1. Ga2Sc6O (space group Fm-3m), v_Sc^0, 36-atom supercell, referenced to the pure elements: mBEEF (remark: doubtful: it includes the strain energy of another functional's geometry) energy of formation 0.69 eV
2. InSc2Mg (space group Cmcm), v_Mg^0, 32-atom supercell, referenced to the pure elements: PET-OMat-S (machine-learned potential) energy of formation 1.28 eV
3. Ge13C (space group I-4m2), v_Ge^0 (site 6 of 7), C-rich limit, 28-atom supercell: rev-vdW-DF2 (remark: doubtful: it includes the strain energy of another functional's geometry) energy of formation 1.86 eV
4. BaMgBiH (space group P3m1), neutral Bi interstitial, 32-atom cell, from the pure elements: r2SCAN+rVV10 energy of formation 3.67 eV